{"compound": "Sc2HfWOs4", "space_group": "R-3m", "method": "r2SCAN", "compression modulus [GPa]": 239}
{"compound": "Ta3O", "space_group": "C2/m", "method": "r2SCAN", "compression modulus [GPa]": 247}